We ran MACE-MPA-0 (machine-learned potential) on Ta2VTiHfC5 [Pm] and found that its shear modulus (Hill average) is 203.1 GPa, its Young's modulus (Hill average) is 498.1 GPa, its highest zone-centre vibration of the computed cell is 734.7 cm⁻¹, its energy of mixing from Ti2VTa2C5 and Hf2VTa2C5 in the R3m structure is 12.26 meV/atom, its Poisson's ratio (Hill average) is 0.226 and its longitudinal speed of sound in a polycrystal is 7.320 km/s. When Sc<sub>2</sub>ZrNiCu<sub>2</sub>AlGa<sub>2</sub> [Amm2] is calculated with PET-OMat-S (machine-learned potential), the shear modulus (Hill average) is 48.79 GPa, the Young's modulus (Hill average) is 126.8 GPa, the highest zone-centre vibration of the computed cell is 303.7 cm⁻¹, the Poisson's ratio (Hill average) is 0.299, the longitudinal speed of sound in a polycrystal is 5.314 km/s and the transverse speed of sound in a polycrystal is 2.844 km/s.